F/a-Al2O3 at 7.2 F atoms nm⁻², C atom (bonded to H and 2 C; one of 5 alike) of intact adsorbed aniline, adsorbed at an areal density of 0.90/nm² by HSE06 ΔSCF on r²SCAN+rVV10 geometries (remark: not checked against measurements; one small patch, and a learned potential made the glass; the surface is metastable, as it has a lower form; a bond of the surface opens) => core-level C 1s binding-energy shift (relative to C bonded to H and 2 C in gaseous aniline, a mean over 5 such atoms) 0.99 eV